Computed values

1. rhombohedral YLa3Te6 (R3): r²SCAN+rVV10 energy of formation -1.72 eV/atom
2. BeCO3 (R-3), (0001) surface: r²SCAN+rVV10 ionization energy 7.89 eV
3. tetragonal PbIn3AuNa (P4/nmm): r2SCAN meta-GGA energy of formation -0.26 eV/atom
4. trigonal Zr10KO2N9 (P-3m1), NM calculation: r2SCAN meta-GGA energy of formation -2.09 eV/atom
5. hexagonal Ru3Co3Y2B4 (P6/mmm): r2SCAN meta-GGA volume 11.9 Å³/atom
6. triclinic Ti8Ge15RuO48 (P1): HSE06 hybrid DFT energy of formation -2.12 eV/atom
7. Na17CaMg18RhBi17 (Pmm2): r²SCAN+rVV10 energy of formation -0.47 eV/atom
8. monoclinic Cs2NiC4N4 (C2/m): HSE06 hybrid DFT computed band gap 5.05 eV
9. (120)-oriented monoclinic Cd4Rb3CsCl12 surface (Pm): r²SCAN+rVV10 surface energy 0.35 J/m2
10. orthorhombic Li6O2Te (Pbam): DD-RSH-CAM computed band gap by DD-RSH-CAM 3.76 eV
11. V2Re (I4/mmm): DFT-LDA energy of formation -0.34 eV/atom
12. triclinic Hf11NiO24 (P-1), element: O: r2SCAN meta-GGA energy of a vacancy of O in a face -0.28 eV